First-principles data

[RPBE//rev-vdW-DF2] adsorbed atomic H on Si-terminated, (112)-oriented tetragonal MoSi2 predosed with N to a coverage of 9.7 × 10¹⁴ atoms/cm², surface cell area 1.24 nm² (remark: the same calculation in rev-vdW-DF2 missed its lab check on clean surfaces; the surface itself rearranges; the layer rearranges into a lower form than its reference; may include a further rebuilding of the surface): formation energy relative to H2(g) = -0.53 eV, ΔΔE_ads vs. clean surface (positive = weaker binding) = -0.05 eV